Simulation summary

Crystal	Symmetry	Case	Method	Remark	Result
single Pt adatom on the Al(111) surface	-	-	transition-state theory on RPBE with r2SCAN+rVV10's prefactor	the same calculation in r2SCAN+rVV10 missed its lab check on barriers	hopping rate per path in the easiest direction at 25 °C 4.7e+10 s⁻¹; hopping rate per path in the easiest direction at 100 °C 1e+11 s⁻¹
clean (110) facet of Mo	-	reaction Hf(NMe2)4 → C8H23HfN4* + H* (by C-H scission; Hf(NMe2)4 = tetrakis(dimethylamido)hafnium) at a full inhibitor layer of butanethiol (bound by BuSH → C4H9S* + ½ H2; 5.9 per nm²), less one molecule per cell,, 1.54 nm² cell	r2SCAN+rVV10	not checked against measurements; a higher saddle may lie on the way; an unconfirmed saddle	transition-state energy referenced to the reactants at infinite separation 2.02 eV; activation barrier from the adsorbed state 2.60 eV; transition-state destabilization by the inhibitor (positive if raised), inhibited minus uninhibited surface at their respective best sites 5.27 eV
dimer-reconstructed Si(100)-(2×1) surface with each dimer atom capped by one H	-	etch step H2O2(g) → H2O (near the surface, with no covalent bond to it) + O (on its neighbour Si and the site's own Si), with the surface's Si-Si (the named bond) parted (the first reaction of H2O2 near the Si-Si back bond of (*Si)2Si(OH)2; once the site has reacted with 1 H2O), 1.18 nm² cell	r2SCAN+rVV10	not checked against measurements	initial-state adsorption energy E_ads (negative values indicate binding) -0.60 eV; energy change from the separated reactants to the product -5.80 eV
H-covered AlN(0001)-2×2 with N adatoms	-	reaction H* + H* → H2(g) (recombinative desorption) at an adatom and the nearest rest atom (N-H and Al-H), 1.00 nm² cell	HSE06-D3(BJ)//r2SCAN+rVV10	r2SCAN+rVV10 missed its lab check on barriers	barrier height ΔE‡ 3.02 eV; activation barrier for the reverse reaction, starting from the adsorbed products 0.21 eV
reaction cyclo[C(CH2CH3)CH2CH2CHCH]* → EtCpH* + H* on Ru(10-15)	-	EtCpH: 1-ethylcyclopentadiene	rev-vdW-DF2	-	d(C–H) at the transition state for the bond being cleaved 1.49 angstrom; magnitude of the TS imaginary frequency with the slab atoms held fixed 811 cm^-1; net atomic Bader charges summed over the adsorbate in the transition state -0.24 e; E_ZPE(TS) − E_ZPE(IS) -0.13 eV
wurtzite GaN	P63mc	P on N's site next to interstitial H, charge +1, Cs symmetry, local vibrational mode: the highest of 6 found about its light atoms, mainly a stretch of N-H	DFT-r2SCAN	the structure may be metastable in r2SCAN	fraction of the mode's kinetic energy localized on the defect's H atom 0.94; fraction of the mode's kinetic energy on one N atom 1.02 Å from the defect H atom 0.06; angle of the mode eigenvector to the crystallographic c axis at the defect's hydrogen atom 16 °
polar orthorhombic (Pca21) ZrO₂ with Gd on 12.5% of the cation sites and compensating vacancies on 3.12% of the O sites	-	(111) film at +2% biaxial strain, one quasi-random Zr28Gd4O62 cell, single domain, axis 1 the long one and 3 along the polarization as counted from fluorite	r2SCAN+rVV10	the polar phase is strongly distorted; a more distorted form of the stress-free polar phase is lower; functionals disagree widely	clamped-ion piezoelectric constant e33 0.49 C/m²; internal-strain contribution to the piezoelectric constant e33 -0.82 C/m²
amorphous InGaZnO₄ (a-InGaZnO₄)	-	O atom (bonded to 2 In and 2 Ga; 2.35 Å from the defect) at interstitial H (charge +1; as a hydroxyl; nearest metals Ga at 2.4 Å, Zn at 2.4 Å, Zn at 2.5 Å, Zn at 2.8 Å and Ga at 2.9 Å)	DFT-r2SCAN	such values missed their lab check; a learned potential made the glass	¹⁷O quadrupole coupling constant (C_Q) 2.75 MHz; asymmetry η_Q of the quadrupole coupling tensor 0.79
reaction TiBr₂(g) + e⁻ → TiBr⁺(g) + Br(g) + 2e⁻	-	-	CCSD(T)//ωB97X-D3(BJ)	not checked against measurements	0 K thermochemical limit for the reaction 11.48 eV
the reaction SiHCl3* → SiHCl2* + Cl* on Si-terminated tetragonal WSi2(112)	-	-	r2SCAN+rVV10//rev-vdW-DF2	the same calculation in rev-vdW-DF2 missed its lab check	activation energy from the adsorbed reactant 0.63 eV; apparent activation energy relative to the gas-phase reactant 0.21 eV
gas-phase reaction SiH3(NiPr2) + NH3 → SiH3(NH2) + HNiPr2	-	-	CCSD(T)//PBE0-D3(BJ)	not checked against measurements	ΔH(298 K) of reaction -6.0 kJ/mol
bare, unpassivated (110) NiAl	-	surface Ni atom (bonded to 6 Al and 4 Ni, and to Mo of the adsorbate; 0.3 Å below the adsorbate-free surface's top heavy atom) beside intact adsorbed MoCl5, coverage 1.08 per nm²	r2SCAN on r2SCAN+rVV10 geometries	may be in another magnetic state	net Bader charge of the nickel atom in the ground state -2.05 e; Bader atomic charge q(Ni) in the core-hole final state, hole charge counted -1.33 e; local spin moment m_s(Ni) in the ground state -0.14 μ_B; Ni local spin moment in the core-ionized state -0.02 μ_B
amorphous Al2O3 with 7.2 OH per nm²	-	reaction [C5H7O2]* + Ru(EtCp)2 → EtCp* + [C5H7O2]Ru(EtCp)* (Ru(EtCp)2 = bis(ethylcyclopentadienyl)ruthenium) at a full inhibitor layer of acetylacetone (enol) (bound by Hacac + OH* → C5H7O2* + H2O; 3.6 per nm²), 1.11 nm² cell, gas at 10 Pa	transition-state theory on rev-vdW-DF2//r2SCAN+rVV10	not checked against measurements; a surface atom is drawn up, over an unknown barrier; crowded by its periodic images; from a constrained structure, not a true saddle; one patch of a glass that a learned potential made; the final products' energy is unknown; the slab has a lower form; with estimated vibrations	lg(r_net / s⁻¹) per site, competing pathways excluded, T = 150 °C -44.2; lg(r_net / s⁻¹) per site, competing pathways excluded, T = 250 °C -36.2; lg(r_net / s⁻¹) per site, competing pathways excluded, T = 350 °C -30.8
gaseous SiH(OEt)	-	name: ethoxohydridosilicon	ωB97X-D3(BJ)	-	ZPE correction 2.133 eV
non-crystalline HfO₂	-	reaction Hf-O + H2 → Hf-H + H-O of one molecule with one Hf-O bond, at one 2.17 Å bond picked as typical, with the attacked Hf bonded to 7 O, and the leaving O to 4 Hf at angles of 101°, 106° and 130° to the bond	r2SCAN+rVV10	this method missed its lab check on reaction energies; a learned potential made the glass; other bonds change too; the search is unsure in glasses with a metal; the attacked bond doesn't fully break	reaction energy relative to the gas-phase molecule and the pristine glass (negative = exothermic) 2.02 eV
the aqueous oxidation of the Si-Si bond of SiH3-SiH3 (a cluster model of silicon) by H2O2 with F⁻	-	3 further explicit waters, etchant at 1 mol/L, its parts already together, multistep oxidation	ωB97M-V/SMD//B3LYP-D4	this method missed its lab check	electronic energy of the pre-reaction complex with respect to the separated reactants -17.4 kJ/mol; electronic energy change from the isolated reactants to the first TS (silicon–oxygen bond formation and 2 hydrogen transfers) 40.5 kJ/mol; E_el(adduct intermediate) − E_el(separated reactants) 31.7 kJ/mol; electronic energy of the second transition state relative to the separated reactants (Si-O forms, Si-Si breaks, O-O breaks and H transfer) 61.5 kJ/mol; electronic energy of the post-reactive complex measured from the reactants at infinite separation -536.9 kJ/mol